Simulation summary

Q: What does r2SCAN+rVV10 give for C6H20Br2N2O2 (space group P-1)?
A: The elastic tensor component C$_{24}$ is 1.1 GPa, the elastic tensor component C$_{25}$ is -3.2 GPa, the elastic tensor component C$_{26}$ is 3.3 GPa, the elastic tensor component C$_{34}$ is 0.0 GPa, the elastic tensor component C$_{35}$ is 4.0 GPa and the elastic tensor component C$_{36}$ is -0.8 GPa.